{"compound": "bulk InP (F-43m) in which 3.12% of the indium sites are occupied by mercury (impurity density 6.1×10²⁰ cm⁻³)", "system": "ordered neutral dopants, r2SCAN+rVV10 lattice parameters of the pristine host, spin-orbit coupling neglected", "method": "r²SCAN", "remark": "the same calculation in HSE06 missed its lab check", "calculated band gap change of the undoped host at the same hole concentration in a jellium background [eV]": 0.012, "absorption-edge blueshift for the pristine host with as many holes and a uniform compensating background [eV]": 0.336, "hole effective mass from the plasma frequency (undoped host in jellium, same p) [m₀]": 0.515, "unscreened intraband plasma energy ħω_p of the undoped host cell charged with an equal number of holes in jellium [eV]": 1.28}
{"compound": "AlP (F-43m) with Cd on 3.12% of the Al sites (7.6×10²⁰ cm⁻³)", "system": "periodic array of neutral dopants, at the undoped r2SCAN lattice, no spin-orbit coupling", "method": "TASK on r²SCAN geometries", "remark": "the same calculation in HSE06 missed its lab check", "calculated band gap change of the undoped host at the same hole concentration in a jellium background [eV]": 0.030, "hole effective mass from the plasma frequency (undoped host in jellium, same p) [m₀]": 0.633, "unscreened intraband plasma energy ħω_p of the undoped host cell charged with an equal number of holes in jellium [eV]": 1.29}